First-principles data

Compound	Space group	System	Theory	Remark	E_vac − EF [eV]
Co2PdAl3(110)	P4/mmm	7.9 Å film	HSE	doubtful	4.8
V3W3Cr2	-	(010) film, about 8 Å thick ({110} on the underlying tetragonal axes), with Nb for the outermost V	HSE	-	4.8
ordered Hf0.5Zr0.5TiAs(100)	I4mm	3.7 Å film	r²SCAN+SOC	-	3.8
V3Cr	P4/mmm	(110) surface, 6.2 Å film	HSE	-	5.0
GaAlGe	-	thin (110)-oriented layer, about 11 Å thick (on the ordered crystal's own axes)	GGA-PBEsol	-	4.4
Hf2RhZn(110)	P4/mmm	11.6 Å film	HSE	-	4.2
V2In(110)	I4/mmm	11.2 Å film	HSE	-	4.5
TaMoAs2(10-10)	P-3m1	5.7 Å film	MS-PBEl	-	4.5
Sc2Zr2N3	C2/m	(001) surface, 5.4 Å film	HSE	-	3.4
Fe3Pt	-	thin (100)-oriented layer, about 7 Å thick, with Mn for the outermost Fe	GGA-PBEsol	-	4.2
In3BiTe(010)	P21/m	4.7 Å film	vdW-DF-cx	doubtful	4.0
Be4B (tetraberyllium boride)	P4/nmm	(100)-oriented surface, 10.0 Å film	HISS	-	4.9
ordered Zr0.5Ti0.5N(001)	I41/amd	4.4 Å film	SCAN+rVV10	-	2.7
PdAu3	P63/mmc	(0001) surface, 9.4 Å film	GGA-PBEsol	doubtful	5.4
FePt2Ni6(001)	C2/m	21.6 Å film	r²SCAN	-	4.9
CaYPt2	-	thin (110)-oriented layer, about 10 Å thick (on the ordered crystal's own axes), with Sc for the outermost Ca	HSE	-	3.4
ZrTi4Mn(010)	C2/m	8.9 Å film	r²SCAN	-	4.1
Au6Ag2Zn3(100)	C2/m	9.2 Å film	vdW-DF2	-	5.0
Co5Pt4	-	thin (110)-oriented layer, about 11 Å thick ({100} on the underlying cubic axes)	HSE	-	4.9
IrPt8(110)	I4/mmm	11.7 Å film	optB88-vdW	-	5.9
Fe2NiTe2	-	freestanding sheet	DFT-LDA	-	4.3
BaMgAu2Zn2(10-10)	P-3m1	15.6 Å film	HISS	-	3.7
Zr3Sn(001)	Cmcm	10.3 Å film	r²SCAN+SOC	-	4.1
SrAgIn2Sn(100)	I4mm	6.9 Å film	BEEF-vdW	-	3.9
RhPd	-	thin (11-20)-oriented layer, about 10 Å thick, with Au for the outermost Pd	HSE	-	4.9
HfTi4N4	I4/m	(001) surface, 6.3 Å film	r²SCAN+SOC	-	2.6
TiCoNiZn	I-4m2	(100) surface, 5.8 Å film	GGA-PBEsol	-	4.4
TaMo3(100)	C2/m	6.3 Å film	r²SCAN	-	3.9
W4Mo4Cr(010)	Fmmm	9.3 Å film	GGA-PBEsol	-	4.4
Au5Cu	-	thin (010)-oriented layer, about 8 Å thick ({11-20} on the underlying hexagonal axes)	vdW-DF-cx	-	4.8
Ni3Sn2	R-3m	(10-11) surface, 8.8 Å film	r²SCAN+rVV10	-	4.5
ZrTi2VN4(11-20)	R-3m	4.5 Å film	HSE	-	3.1